First-principles data

With GLLB-SC, we obtain for triclinic Zr2Br5Cl3 [P1] (-2.4% biaxial strain in the (010) plane) (remark: doubtful) a conduction-band effective mass of 2.83 m_0. With DFT (PBEsol), we obtain for tetragonal Nb2LiCsO6 [P4/mmm] a conduction-band effective mass of 0.38 m_0. With r2SCAN meta-GGA, we obtain for scheelite-type silver pertechnetate (+3% uniaxial strain along [001]) a conduction-band effective mass of 1.32 m_0. Calculations on Y3Si6N11 [P4bm] with mBJ yield a conduction-band effective mass of 2.15 m_0. Calculations on triclinic SnGe3Se4 [P-1] with DFT (PBE) yield a conduction-band effective mass of 0.20 m_0. With DFT (PBEsol), we obtain for monoclinic SnHf2GeO8 [P2/m] a conduction-band effective mass of 0.35 m_0. Calculations on trigonal Ag3IBr2 [P-3m1] with RPBE yield a conduction-band effective mass of 0.20 m_0. Calculations on trigonal Zn2CdMgS4 [P3m1] with PBEsol+D3(BJ) yield a conduction-band effective mass of 0.17 m_0. Calculations on tetragonal MoW3O12 [P4] with DFT (PBE) yield a conduction-band effective mass of 0.24 m_0. Calculations on hexagonal TaGaC2 [P6_3mc] (on the lattice of GaVC2) with DFT (PBEsol) (remark: doubtful: the gap is so narrow that the bands may be inverted) yield a conduction-band effective mass of 0.50 m_0. With GLLB-SC, we obtain for GaAl5P6 [Cm] (+3% biaxial strain in the (100) plane) a conduction-band effective mass of 0.38 m_0. Calculations on triclinic ZrHfGeSiO8 [P-1] with DFT-LDA yield a conduction-band effective mass of 0.44 m_0. Calculations on InSc3O6 [Pm] with r2SCAN meta-GGA yield a conduction-band effective mass of 0.52 m_0. Calculations on 2H-tungsten disulfide (-2.25% uniaxial strain along [11-20]) with LAK (remark: doubtful) yield a conduction-band effective mass of 0.53 m_0. Calculations on monoclinic Zn2Ge2AsP3 [C2] (at 6 GPa) with DFT (PBEsol) yield a conduction-band effective mass of 0.35 m_0. With r2SCAN meta-GGA, we obtain for GeSiO4 [F-43m] a conduction-band effective mass of 0.50 m_0.